Simulation summary

When the band of the symmetric N-H stretch of weakly hydrogen-bonded NH2 bonded to Si (3 modes per cell) at the reacting site before the step N-H* + RuCp2 → N-Ru(C5H5)* + CpH on (0001) surface of β-Si3N4 bearing 6.0 NH2 and 6.0 NH per square nanometer (cell area 1.5 nm²) is calculated with PBEsol, the mean internuclear distance r of the bonds taking part in the stretch is 1.023 Å. When the band of the symmetric C-H stretch of CH3 bonded to Ga (one mode per cell) at the reacting site after the step GaMe3 → GaMe2* + Me* on bare Mo(110) (1.1 nm² cell) is calculated with r2SCAN+rVV10 (remark: the product may have lower forms), the mean internuclear distance r of the bonds taking part in the stretch is 1.093 Å and the k_∥ (Cartesian, interatomic, along the bond) is 30.5 eV/Å². When the band of the O-H stretch of hydrogen-bonded OH bonded to Si (the higher in wavenumber of 2 such; one mode per cell) at the reacting site after the step O-H* + O-Ru(C5H5)* → (O)2Ru* + CpH (earlier: RuCp2 binds at O-H and loses Cp as CpH) on a-SiO2 (4.1 OH/nm²) (cell area 1.5 nm²) is calculated with r2SCAN+rVV10 (remark: one small patch, and a learned potential made the glass; the product may have lower forms), the mean internuclear distance r of the bonds taking part in the stretch is 0.968 Å, the k_∥ (Cartesian, interatomic, along the bond) is 45.9 eV/Å² and the d_HB(H···O) is 2.01 Å. We ran r2SCAN+rVV10 on the band of the Mo-O stretch of O bonded to Mo and Si (mixed with the Si-O stretch of O bonded to Mo and Si; one mode per cell) at the reacting site after the step O-H* + MoO2Cl2 → O-MoO2Cl* + HCl on Si(100)-(2×1):H,OH (one of each per dimer, OH at the same end of every dimer in a row) (cell area 1.2 nm²) (remark: the product may have lower forms) and found that its mean internuclear distance r of the bonds taking part in the stretch is 1.862 Å, its k_∥ (Cartesian, interatomic, along the bond) is 21.8 eV/Å² and its contrib. of named motion to band is 48 %. We ran r2SCAN+rVV10 on the band of the symmetric C-H stretch of CH3 bonded to Si (3 modes per cell) at the reacting site after the step SiMe3(NMe2) → SiMe3* + NMe2* on pristine Ag(111) (cell area 1.2 nm²) (remark: the product may have lower forms) and found that its mean internuclear distance r of the bonds taking part in the stretch is 1.097 Å and its k_∥ (Cartesian, interatomic, along the bond) is 29.3 eV/Å². We ran PBEsol on the band of the symmetric C-H stretch of CH3 bonded to N (2 modes per cell) at the reacting site before the step O-H* + O-SiMe2(NMe2)* → (O)2SiMe2* + HNMe2 (earlier: SiMe2(NMe2)2 binds at O-H and loses NMe2 as HNMe2) on surface-hydroxylated α-Al2O3(0001) with bridge-bonded OH at an areal density of 15.3 nm⁻² (cell area 1.4 nm²) and found that its mean internuclear distance r of the bonds taking part in the stretch is 1.111 Å. We ran PBEsol on the band of the C-H stretch of CH3 bonded to N (the higher in wavenumber of 2 such; 2 modes per cell) at the reacting site after the step SiMe3(NMe2) → SiMe3* + NMe2* on bare (110) surface of InAs (cell area 1.6 nm²) (remark: the product may have lower forms) and found that its mean internuclear distance r of the bonds taking part in the stretch is 1.114 Å. We ran r2SCAN+rVV10 on the band of the Hf-Cl stretch of Cl bonded to Hf (mixed with the In-O stretch of O bonded to Hf and two In; the higher in wavenumber of 2 such; one mode per cell) at the reacting site after the step HfCl4 → HfCl3* + Cl* on bare bixbyite In2O3(111) (1.8 nm² cell) (remark: the product may have lower forms) and found that its mean internuclear distance r of the bonds taking part in the stretch is 2.316 Å, its k_∥ (Cartesian, interatomic, along the bond) is 15.0 eV/Å² and its contrib. of named motion to band is 64 %. We ran r2SCAN+rVV10 on the band of the antisymmetric Zn-O stretch of O bonded to Al and two Zn (one mode per cell) at the reacting site after the step AlMe2* → AlMe* + Me* (earlier: AlMe3 monomer dissociates at its bond to Me) on bare a-InGaZnO4 (cell area 1.2 nm²) (remark: one small patch, and a learned potential made the glass; the product may have lower forms) and found that its mean internuclear distance r of the bonds taking part in the stretch is 1.933 Å and its k_∥ (Cartesian, interatomic, along the bond) is 7.7 eV/Å². We ran r2SCAN+rVV10 on the band of the Mo-Cl stretch of Cl bonded to Mo (one mode per cell) at the reacting site after the step MoO2Cl2 → MoO2Cl* + Cl* on bare Pt(111) (1.1 nm² cell) (remark: the product may have lower forms) and found that its mean internuclear distance r of the bonds taking part in the stretch is 2.257 Å and its k_∥ (Cartesian, interatomic, along the bond) is 14.4 eV/Å². When the band of the antisymmetric Ta-N stretch of NH bonded to three Ta (mixed with the skeletal bend at NH bonded to three Ta; the higher in wavenumber of 2 such; 7 modes per cell) on θ-TaN(0001), with a full layer of NH in the places of the next N (cell area 0.9 nm²) is calculated with r2SCAN+rVV10 (remark: an idealized termination), the mean internuclear distance r of the bonds taking part in the stretch is 2.094 Å and the k_∥ (Cartesian, interatomic, along the bond) is 8.3 eV/Å². We ran r2SCAN+rVV10 on the band of the antisymmetric C-H stretch of CH3 bonded to C (6 modes per cell) at the reacting site after the step SiH3(NiPr2) → SiH3* + NiPr2* on bare Ru(0001) (1.0 nm² cell) (remark: the product may have lower forms) and found that its mean internuclear distance r of the bonds taking part in the stretch is 1.092 Å and its k_∥ (Cartesian, interatomic, along the bond) is 30.0 eV/Å². When the band of the Hf-Cl stretch of Cl bonded to Hf (one mode per cell) at the reacting site before the step HfCl3* → HfCl2* + Cl* (earlier: HfCl4 dissociates at its bond to Cl) on (-111)-oriented monoclinic ZrO2 with a bare surface (cell area 1.3 nm²) is calculated with rev-vdW-DF2, the mean internuclear distance r of the bonds taking part in the stretch is 2.326 Å. When the band of the symmetric N-H stretch of weakly hydrogen-bonded NH2 bonded to two Hf (2 modes per cell) at the reacting site after the step N-H* + HfCl4 → N-HfCl3* + HCl on aminated monoclinic HfO2(001) with surface densities of 3.8 bridging NH2/nm² and 3.8 bridging OH/nm² (cell area 1.1 nm²) is calculated with PBEsol (remark: the product may have lower forms), the mean internuclear distance r of the bonds taking part in the stretch is 1.028 Å. When the band of the symmetric C-H stretch of CH3 bonded to N (one mode per cell) at the reacting site after the step SiMe3(NMe2) → SiMe3* + NMe2* on bare h-La2O3(0001) (cell area 1.2 nm²) is calculated with r2SCAN+rVV10 (remark: the product may have lower forms), the mean internuclear distance r of the bonds taking part in the stretch is 1.104 Å and the k_∥ (Cartesian, interatomic, along the bond) is 26.5 eV/Å². When the band of the symmetric N-C stretch of CH3 bonded to N (3 modes per cell) at the reacting site after the step Ge-H* + Hf(NMe2)4 → Ge-Hf(NMe2)3* + HNMe2 on H–Ge(111) (one Ge–H bond per surface Ge) (cell area 1.2 nm²) is calculated with rev-vdW-DF2 (remark: the product may have lower forms), the mean internuclear distance r of the bonds taking part in the stretch is 1.457 Å. We ran PBEsol on the band of the antisymmetric W-C stretch of C bonded to O and three W (one mode per cell) at the reacting site after the step Ru(dmbd)(CO)3 → Ru(dmbd)(CO)2* + CO* (dmbd = 2,3-dimethylbutadiene) on pristine W(110) (cell area 1.1 nm²) (remark: the product may have lower forms) and found that its mean internuclear distance r of the bonds taking part in the stretch is 2.071 Å. We ran r2SCAN+rVV10 on the band of the symmetric C-H stretch of CH3 bonded to C (the higher in wavenumber of 2 such; one mode per cell) at the reacting site before the step ZnEt* → Zn* + Et* (earlier: ZnEt2 dissociates at its bond to Et) on pristine Ir(111) (cell area 1.0 nm²) and found that its mean internuclear distance r of the bonds taking part in the stretch is 1.096 Å. We ran PBEsol on the band of the C-C stretch of CH3 bonded to C (the lower in wavenumber of 2 such; one mode per cell) at the reacting site after the step AsH2C(CH3)3(g) → AsHC(CH3)3* + H* (at two bonded surface atoms (bare Al and bare As)) on AlAs(110) (clean surface) (cell area 1.4 nm²) (remark: the product may have lower forms) and found that its mean internuclear distance r of the bonds taking part in the stretch is 1.522 Å.